An N atom (in C10H24MoN3; bonded to 2 C and Mo; accepting an H bond from O) of the adsorbed product of the step O-H* + Mo(NtBu)2(NMe2)2 → O-Mo(NtBu)2(NMe2)* + HNMe2 on hydroxylated α-Al2O3(0001), with 15.3 bridging OH per nm² (coverage 0.73 per nm²) was studied in r2SCAN+rVV10 (remark: the product may have lower forms), where its internuclear distance of the nitrogen-carbon bond equals 1.45 Å, its internuclear distance of the nitrogen-molybdenum bond equals 1.99 Å, its accepted H-bond length (H···acceptor, O donor) equals 1.94 Å and its height relative to the topmost heavy atom of the surface before adsorption equals 2.6 Å.

Within r2SCAN+rVV10, an N atom (in a molecule with no bond to the surface; bonded to 2 C and Hf; accepting an H bond from O; one of 3 alike) of intact adsorbed HfCp(NMe2)3 on α-cristobalite SiO2(101) with 4.9 single silanols per nm² (coverage 0.61 per nm²) is found to have an internuclear distance of the nitrogen-carbon bond of 1.47 Å, an internuclear distance of the nitrogen-hafnium bond of 2.13 Å, an accepted H-bond length (H···acceptor, O donor) of 1.57 Å and a height relative to the topmost heavy atom of the surface before adsorption of 2.3 Å.